Simulation summary

Calculations on monoclinic Tl2TcBr4Cl2 (C2/m, No. 12) with r2SCAN+rVV10 yield a ⟨V_Bader⟩(Tl) of 30.0 Å3, a ⟨V_Bader⟩(Tc) of 13.1 Å3, a ⟨V_Bader⟩(Br) of 31.7 Å3 and a ⟨V_Bader⟩(Cl) of 27.4 Å3.